Computed values

Within r²SCAN+rVV10 on rev-vdW-DF2 geometries, an ordered monolayer of the carboxylic acid C12H24O2 (R-COOH → RCOO* + ½ H2, R = undecyl) on clean tungsten (110) surface (Γ = 4.04 molecules nm⁻², 2/cell) (remark: this kind of calculation missed its lab check; such changes were mostly too negative; a carboxylate has bent over, and binds through its carbon too) is found to have a work function shift ΔΦ on coating of -1.66 eV. Within optB88-vdW on rev-vdW-DF2 geometries, an ordered monolayer of the phosphonic acid C18H39O3P (R-PO(OH)2 → RPO3* + H2, R = octadecyl) on clean iridium (111) surface (Γ = 4.49 molecules nm⁻², 2/cell) (remark: this kind of calculation missed its lab check; such changes were mostly too negative; noisy by about 0.05 eV) is found to have a work function shift ΔΦ on coating of -1.75 eV. Within r²SCAN+rVV10 on rev-vdW-DF2 geometries, an ordered monolayer of the sulfonic acid C18H38O3S (R-SO3H → RSO3* + H*, R = octadecyl, H* on a surface anion) on bare tetragonal SrTiO3(001), SrO-ended (Γ = 4.95 molecules nm⁻², 3/cell) (remark: this kind of calculation missed its lab check; such changes were mostly too negative) is found to have a surface-dipole contribution to the work function change on coating (vacuum-level step, no band bending) of 2.16 eV. Within BEEF-vdW on rev-vdW-DF2 geometries, an ordered monolayer of the phosphonic acid C10H6F17O3P (R-PO(OH)2 → RPO3H* + H*, R = 1H,1H,2H,2H-perfluorodecyl, H* on a surface anion) on bare GeO2(110) in the rutile structure (Γ = 3.74 molecules nm⁻², 2/cell) (remark: this kind of calculation missed its lab check; sensitive to the slab's thickness; such changes were mostly too negative; a proton has passed between the heads, so the equation gives their average form) is found to have a surface-dipole contribution to the work function change on coating (vacuum-level step, no band bending) of -0.62 eV. Within optB88-vdW on rev-vdW-DF2 geometries, an ordered monolayer of the alcohol C12H26O (R-OH → RO* + H*, R = dodecyl, H* on a surface anion) on bare TiO2(110) in the rutile structure (Γ = 5.23 molecules nm⁻², 2/cell) (remark: this kind of calculation missed its lab check; sensitive to the slab's thickness; such changes were mostly too negative; not every molecule is bonded to the surface; protons moved, so the layer isn't quite the equation's product) is found to have a surface-dipole contribution to the work function change on coating (vacuum-level step, no band bending) of -1.67 eV. An ordered monolayer of the sulfonic acid C12H26O3S (R-SO3H → RSO3* + ½ H2, R = dodecyl) on clean platinum (111) surface (Γ = 4.28 molecules nm⁻², 2/cell) was studied in rev-vdW-DF2 (remark: this kind of calculation missed its lab check; such changes were mostly too negative; includes a rearrangement of the surface), where its work function shift ΔΦ on coating equals -2.72 eV. Within optB88-vdW on rev-vdW-DF2 geometries, an ordered monolayer of the carboxylic acid C7H6O2 (R-COOH → RCOO* + ½ H2, R = phenyl) on bare WC(0001), ending in W (4.55 molecules per nm², 2 per cell) (remark: this kind of calculation missed its lab check; such changes were mostly too negative; noisy by about 0.05 eV) is found to have a work function shift ΔΦ on coating of -1.82 eV. An ordered monolayer of the sulfonic acid C6H6O3S (R-SO3H → RSO3* + H*, R = phenyl, H* on a surface anion) on bare monoclinic HfO2(001) (3.79 molecules per nm², 2 per cell) was studied in optB88-vdW on rev-vdW-DF2 geometries (remark: this kind of calculation missed its lab check; such changes were mostly too negative; the surface may rebuild to a lower form), where its surface-dipole contribution to the work function change on coating (vacuum-level step, no band bending) equals -1.86 eV. Within r²SCAN+rVV10 on rev-vdW-DF2 geometries, an ordered monolayer of the phosphonic acid C11H26NO3P (R-PO(OH)2 → RPO3H* + ½ H2, R = 11-aminoundecyl) on bare Ni(111) (4.81 molecules per nm², 1 per cell) (remark: this kind of calculation missed its lab check; such changes were mostly too negative) is found to have a work function shift ΔΦ on coating of -1.80 eV. Within BEEF-vdW on rev-vdW-DF2 geometries, an ordered monolayer of the phosphonic acid C18H39O3P (R-PO(OH)2 → RPO3H* + ½ H2, R = octadecyl) on bare Co(0001) (4.76 molecules per nm², 1 per cell) (remark: this kind of calculation missed its lab check; such changes were mostly too negative) is found to have a work function shift ΔΦ on coating of -1.43 eV. An ordered monolayer of the carboxylic acid C7H6O2 (R-COOH → RCOO* + H*, R = phenyl, H* on a surface anion) on pristine (001) facet of monoclinic-phase ZrO2 (Γ = 2.48 molecules nm⁻², 2/cell) was studied in rev-vdW-DF2 (remark: this kind of calculation missed its lab check; such changes were mostly too negative; the surface may rebuild to a lower form; includes a rearrangement of the surface), where its surface-dipole contribution to the work function change on coating (vacuum-level step, no band bending) equals -1.81 eV. An ordered monolayer of the thiol C10H5F17S (R-SH → RS* + ½ H2, R = 1H,1H,2H,2H-perfluorodecyl) on clean niobium (110) surface (Γ = 2.61 molecules nm⁻², 1/cell) was studied in rev-vdW-DF2 (remark: this kind of calculation missed its lab check; such changes were mostly too negative), where its work function shift ΔΦ on coating equals -0.93 eV. Within BEEF-vdW on rev-vdW-DF2 geometries, an ordered monolayer of the aminosilane C11H19NSi (O-H* + R-SiMe2(NMe2) → O-SiMe2R* + HNMe2, R = benzyl) on α-quartz SiO2(0001) with a surface concentration of geminal silanols of 9.7 × 10¹⁴ cm⁻² (Γ = 3.25 molecules nm⁻², 2/cell) (remark: this kind of calculation missed its lab check; such changes were mostly too negative) is found to have a surface-dipole contribution to the work function change on coating (vacuum-level step, no band bending) of -1.09 eV. Within r²SCAN+rVV10 on rev-vdW-DF2 geometries, an ordered monolayer of the amine C18H39N (R-NH2 → RNH2*, R = octadecyl) on bare Rh(111) (5.36 molecules per nm², 1 per cell) (remark: this kind of calculation missed its lab check; such changes were mostly too negative) is found to have a work function shift ΔΦ on coating of -3.40 eV. Within rev-vdW-DF2, an ordered monolayer of the phosphonic acid C12H27O3P (R-PO(OH)2 → RPO3H* + H*, R = dodecyl, H* on a surface anion) on clean h-La2O3(0001) surface (Γ = 3.74 molecules nm⁻², 2/cell) (remark: this kind of calculation missed its lab check; such changes were mostly too negative; protons moved, so the layer isn't quite the equation's product; includes a rearrangement of the surface) is found to have a surface-dipole contribution to the work function change on coating (vacuum-level step, no band bending) of -0.23 eV. Within rev-vdW-DF2, an ordered monolayer of the thiol C6H5F9S (R-SH → RS* + H*, R = 1H,1H,2H,2H-perfluorohexyl, H* on a surface anion) on bare wurtzite ZnO(10-10) (2.39 molecules per nm², 2 per cell) (remark: this kind of calculation missed its lab check; such changes were mostly too negative) is found to have a surface-dipole contribution to the work function change on coating (vacuum-level step, no band bending) of -0.07 eV.